Simulation summary

r2SCAN gives the (151) orthorhombic ScIn2 surface (space group Cmmm) an E_vac − EF of 3.94 eV. r2SCAN predicts that tetragonal ZrTi3Ge2 (space group I4mm) has an incompressibility of 130 GPa. r2SCAN predicts that the (100) orthorhombic LuNiGa4 surface (space group Cmcm) (no spin) has an E_vac − EF of 4.34 eV. r2SCAN gives tetragonal Ti2ReIn (space group P4/mmm) a magnetic moment per atom of 0.00 μB per atom. r2SCAN+U+rVV10 predicts that the (10-10) surface of Cs3Mo2Cl9 (space group P63/mmc) (remark: may be polar) has a surface energy of 0.35 J/m². r2SCAN predicts that an interstitial hydrogen atom (H_i) in monoclinic Zr4N5 (space group C2/m) has a change in total magnetic moment of the cell on adding one H atom of 0.00 Bohr magnetons. r2SCAN predicts that NaTaWO6 (space group Imma) has a modulus of elasticity in shear of 95 GPa and a Young's modulus of 228 GPa. r2SCAN predicts that the (100) surface of Y2Cu3Si (space group Pmm2) has a surface energy of 1.44 J/m². PBEsol predicts that the (010) surface of Ti10O13 (space group C2/m) has a surface energy of 1.03 J/m². HSE06 gives rhombohedral Ca3Sb2Te2S4 (space group R-3m) a computed smallest direct band-gap energy Eg,dir of 1.54 eV. r2SCAN gives the (100) tetragonal Hf8N5 surface (space group P-4m2) a surface energy of 1.78 J/m². r2SCAN predicts that MgPdTe (space group F-43m) has a ρ of 6.67 g cm⁻³, an E_compound − E_competing phases of 38 meV/atom, an atomisation energy per atom of 3.44 eV atom⁻¹ and a density of states at the Fermi level of 0.03 per eV per atom. a calculation of effective masses (r2SCAN on HSE06's structure, without spin-orbit coupling) gives monoclinic GaAl3N4 (space group Pm) a DOS effective mass of electrons mde of 0.29 m₀, a hole density-of-states effective mass of 2.66 m₀, a direction-averaged hole mass of 1.68 m₀, a minimum energy separation to the next conduction band for states near the CBM of 1.93 eV, a smallest principal value of the conduction-band effective mass tensor of 0.29 m₀ and a maximum directional electron effective mass of 0.31 m₀. r2SCAN predicts that tetragonal V4Cr5 (space group I4/mmm) has a modulus of elasticity in shear of 65 GPa and a Young's modulus of 167 GPa. r2SCAN+U predicts that Ti2VO4 (space group Fdd2) has an incompressibility of 176 GPa. HSEsol gives orthorhombic HZO (space group Cmmm) a computed smallest direct band-gap energy Eg,dir of 5.35 eV, a ρ of 7.43 g cm⁻³ and an E_compound − E_competing phases of 66 meV/atom. r2SCAN predicts that an interstitial fluorine atom (F_i) in hexagonal Ni2Si3 (space group P6_3/mmc) has a ΔV_rel(F_i) of 16.0 Å3 and a change in total magnetic moment of the cell on adding one F atom of 0.00 Bohr magnetons. the study of adsorption in BEEF-vdW (on RPBE's structures) gives the (111) cubic Ta4Ni2C surface (space group Fd-3m) a BEEF-vdW ensemble spread in ΔE_ads(CO) of 0.23 eV. r2SCAN+rVV10 predicts that SrPdGa3 (space group Cmcm) has a modulus of elasticity in shear of 43 GPa and a Young's modulus of 109 GPa. r2SCAN+rVV10 gives monoclinic Y6GaTe2S3 (space group C2/m) a formation enthalpy of -1.80 eV atom⁻¹. r2SCAN+rVV10 gives orthorhombic Pb4TeBr6 (space group Imm2) (no spin) a formation enthalpy of -0.92 eV atom⁻¹. As measured, SrTa2O6 (Pnma) has a band gap of 4.4 eV (orthorhombic). G₀W₀@r2SCAN predicts that alpha-strontium metatantalate (start: r²SCAN) has a smallest vertical quasi-particle gap at the G₀W₀ level with an r²SCAN reference of 5.31 eV and a r2SCAN-based G0W0 direct–fundamental gap difference of 0.00 eV. HSE06+D3 predicts that rhombohedral GaAlSb2 (space group R3m) has a computed smallest direct band-gap energy Eg,dir of 1.21 eV, a ρ of 5.07 g cm⁻³ and an E_compound − E_competing phases of 4 meV/atom. HSE06 predicts that Y2O2Te (space group I4/mmm) has a computed smallest direct band-gap energy Eg,dir of 3.06 eV. the study of adsorption in HSE06+D4 (starting from r2SCAN's structures) predicts that the (10-14) rhombohedral CaCdO2 surface (space group R-3m) (remark: at this coverage) has a ΔE_H* (HSE06+D4) of 0.46 eV. r2SCAN+rVV10 gives GdSb (space group Fm-3m) a modulus of elasticity in shear of 39 GPa and a Young's modulus of 98 GPa. r2SCAN gives Co2Ni6Cu3 (space group R-3m) a ρ of 9.27 g cm⁻³, an E_compound − E_competing phases of 34 meV/atom, an atomisation energy per atom of 4.44 eV atom⁻¹ and a density of states at the Fermi level of 0.77 per eV per atom. r2SCAN+rVV10 predicts that the (11-1) monoclinic HgCdO2 surface (space group C2/m) has an electron affinity at the semilocal level of 4.28 eV and an ionization potential (semilocal DFT) of 5.39 eV. revTPSS gives hexagonal YZnGe (space group P6_3/mmc) a volume per atom of 19.6 Å³ per atom. G₀W₀@r2SCAN predicts that beta-Sr2SiO4 (space group P21/c) (atoms: as cut) has a computed G₀W₀ gap of 7.60 eV. PBEsol predicts that monoclinic Hf15OsGe16 (space group Cm) has an incompressibility of 138 GPa. r2SCAN+rVV10 gives orthorhombic Sr3As4 (space group Fdd2) a ρ of 4.72 g cm⁻³, an E_compound − E_competing phases of -12 meV/atom and an atomisation energy per atom of 3.74 eV atom⁻¹.